{"compound": "CsRb2I6Br", "space_group": "Cm", "method": "r²SCAN+rVV10", "net magnetic moment [μB/atom]": 0.0}
{"compound": "Ba3SnO5", "space_group": "I4cm", "method": "r²SCAN+rVV10", "net magnetic moment [μB/atom]": 0.0}
{"compound": "trigonal SrBe2As2", "space_group": "#164", "method": "DFT-r2SCAN", "net magnetic moment [μB/atom]": 0.0}
{"compound": "rhombohedral CsLa2Te3", "space_group": "#160", "method": "BEEF-vdW", "net magnetic moment [μB/atom]": 0.0}
{"compound": "cubic Cs2SCl6", "space_group": "#225", "method": "r²SCAN+rVV10", "net magnetic moment [μB/atom]": 0.0}
{"compound": "tetragonal Th2N2Te", "space_group": "#139", "method": "DFT-r2SCAN", "net magnetic moment [μB/atom]": 0.0}
{"compound": "ZrZnAl2", "space_group": "P42/mmc", "method": "DFT-r2SCAN", "net magnetic moment [μB/atom]": 0.0}
{"compound": "WO3", "space_group": "Cmcm", "method": "DFT-r2SCAN", "net magnetic moment [μB/atom]": 0.0}
{"compound": "CdClF", "space_group": "P4/nmm", "method": "rev-vdW-DF2", "net magnetic moment [μB/atom]": 0.0}
{"compound": "rhombohedral Mg2Pt3O8", "space_group": "#166", "method": "DFT-r2SCAN", "net magnetic moment [μB/atom]": 0.0}
{"compound": "rhombohedral Nb2B2C", "space_group": "#166", "method": "DFT-PBE", "net magnetic moment [μB/atom]": 0.0}
{"compound": "MgAgZn", "space_group": "Imma", "method": "DFT-r2SCAN", "net magnetic moment [μB/atom]": 0.0}